amorphous InGaZnO4, In atom (bonded to 6 O; 3.84 Å from the defect) at an O vacancy holding one H (charge +1; as H on metal; the missing O was bonded to 1 In and 3 Ga; nearest metals Ga at 2.0 Å, Ga at 2.3 Å, Ga at 2.4 Å, In at 2.5 Å and Ga at 3.7 Å)
functional: r²SCAN
remark: not checked against measurements; a learned potential made the glass; without the cell's charged background, about 0.2 eV higher per unit of positive charge; with the core hole its sign may differ
initial-state In 1s binding-energy shift (relative to its element's mean in the defect-free film): 0.57 eV
initial-state In 1s binding-energy shift (relative to the same atom without the defect): 0.18 eV